* In₂Cd₃SiO₈ (Cm): rSCAN calculated band gap Eg 0.83 eV
* Li₄NH (lithium nitride hydride) (I4₁/a): B3LYP calculated band gap Eg 3.55 eV
* AlGaIn₂Sb₄ (Cm): PBEsol0 calculated band gap Eg 1.25 eV
* GaAlPSb (R3m), (11-20) surface, 4.1 Å film: PBE0@PBE calculated band gap Eg 3.01 eV